{"formula": "N3 Nb4", "sg": "I4/mmm", "case": "V_Nb–H complex, the lowest of the inequivalent Nb sites, H next to 5 Nb", "xc": "DFT (r2SCAN)", "shortest H-Nb interatomic distance [Å]": 2.05, "distance from H to the nearest ideal Nb lattice site (vacant) [Å]": 2.07}